Within r2SCAN+rVV10, the ZrS3/TeO2 vdW heterojunction is found to have a binding energy E_b of 15.4 meV/Å², a d_int of 3.09 Å and an interface dipole potential step of -0.0130 eV. Within r2SCAN+rVV10, the TiNBr/HfSeS vdW heterojunction is found to have a binding energy E_b of 11.8 meV/Å², a d_int of 3.39 Å and an interface dipole potential step of -0.0524 eV. the In2Se3-oct/GeS vdW heterojunction was studied in r2SCAN+rVV10 (remark: unreliable, as it has next to no gap), where its binding energy E_b equals 16.1 meV/Å², its d_int equals 3.24 Å and its interface dipole potential step equals 0.246 eV. Within r2SCAN+rVV10, the In2Se3-oct/GaS vdW heterojunction is found to have a binding energy E_b of 12.1 meV/Å², a d_int of 3.65 Å and an interface dipole potential step of 0.0933 eV. Within r2SCAN+rVV10, MoO3 on SnS2 is found to have a binding energy E_b of 8.59 meV/Å², a d_int of 3.04 Å and an interface dipole potential step of -0.0859 eV. MoS2 on ZrS2 was studied in r2SCAN+rVV10, where its binding energy E_b equals 15.6 meV/Å², its d_int equals 3.32 Å and its interface dipole potential step equals -0.0259 eV. Within r2SCAN+rVV10, the PtS2/Mo0.25W0.75Se2 vdW heterojunction is found to have a binding energy E_b of 16.2 meV/Å², a d_int of 3.47 Å and an interface dipole potential step of 0.107 eV. Within r2SCAN+rVV10, the ZrSe2/TeO2 vdW heterojunction is found to have a binding energy E_b of 14.2 meV/Å², a d_int of 3.10 Å and an interface dipole potential step of 0.0910 eV.